Task: estimate the DFT-PBEsol result for K2CdCl4 (C2/m).
Answer: conduction-band effective mass 0.42 mₑ

Task: estimate the SOGGA result for K<sub>3</sub>Na<sub>3</sub>SbAs<sub>2</sub>H<sub>3</sub> (R3).
Answer: conduction-band effective mass 0.19 mₑ